Formula  Symmetry  Case  Method  Remark  Isotropic ¹¹⁹Sn hyperfine coupling constant A<sub>iso</sub> [MHz]  ¹¹⁹Sn dipolar hyperfine coupling T (A∥ = a<sub>iso</sub> + 2T) [MHz]
c-Si  -  nearest-neighbor Sn<sub>Si</sub>–Au<sub>Si</sub> pair, charge +1, spin 1, about C3v symmetry, nucleus: Sn with 3 Si at 2.54 Å and 1 Au at 2.70 Å, part of the defect, 2.7 Å from the atom with the most spin  DD-PBE0 on HSE06 geometries  the ground state is unsure; rough, as it's sensitive to the k-mesh; the isotropic part lacks core polarization  49.2  3.61
rutile SnO<sub>2</sub>  P4<sub>2</sub>/mnm  Pd<sub>Sn</sub>, charge +1, spin 1/2, about C2v symmetry, nucleus: Sn with 6 O at 2.06 to 2.09 Å, 4.87 Å from the atom with the most spin, mean of 4 alike  hybrid DFT (HSE06)  the isotropic part lacks core polarization  11.5  -0.44
zinc blende Si<sub>0.5</sub>Ge<sub>0.5</sub>  -  nearest-neighbor H<sub>i</sub>–Sn<sub>Ge</sub> pair, an ordered alloy, charge 0, spin 1/2, about C3v symmetry, nucleus: Sn with 4 Si at 2.55 to 2.85 Å, part of the defect and with the most spin  DD-PBE0 on HSE06 geometries  this charge is never the stable one; sensitive to the k-mesh; rough, as it's sensitive to the k-mesh; the isotropic part lacks core polarization  -1065  -191
monoclinic InGaZnO<sub>4</sub>  P2/m  nearest-neighbor Sn<sub>Ga</sub>–Li<sub>Zn</sub> pair, Ga and Zn ordered in rows, charge +1, spin 1/2, about C1 symmetry, nucleus: Sn with 5 O at 1.96 to 2.08 Å, part of the defect, 4.14 Å from the atom with the most spin  hybrid DFT (HSE06)  the isotropic part lacks core polarization  9.61  -0.42
monoclinic HfO<sub>2</sub>  -  nearest-neighbor Sr<sub>Hf</sub>–Sn<sub>Hf</sub> pair, charge -1, spin 1/2, about C1 symmetry, nucleus: Sn with 6 O at 1.99 to 2.14 Å, part of the defect, 2.78 Å from the atom with the most spin  PBEsol on HSE06 geometries  this charge is never the stable one; the isotropic part lacks core polarization  101  3.05
wurtzite GaN  P63mc  Mn on Ga's site next to Sn on Ga's site, charge 0, spin 5/2, about C1 symmetry, nucleus: Sn with 4 N at 2.00 to 2.05 Å, part of the defect, 3.24 Å from the atom with the most spin  hybrid DFT (HSE06)  the isotropic part lacks core polarization  -26.0  -1.05